gaseous SnH2Me2⁺, doublet, cation of: dihydridodimethyltin by ωB97X-D3(BJ) -> θ_H-Sn-H 116 °